Bi6SeO12 [R-3], (10-11) surface, ending in O over Se, from the bulk band edges | HSE06 | electron affinity 3.60 eV
Sr2InNbO6 [P21/c], (10-1) surface, ending in O over O and O, from the bulk band edges | r2SCAN | electron affinity 2.42 eV
Cs2MoS4 [Pnma], (001) face, Cs-terminated, with 2 S beneath, from the bulk band edges | HSE06 | electron affinity 2.97 eV
topaz (Al2F2O4Si), (110) face, terminated by half a plane of O, with Al, O, O, SiF2, AlO, AlO, SiF2, O, O, Al, 2 O and Al beneath, from the bulk band edges | HSE06 | electron affinity 0.93 eV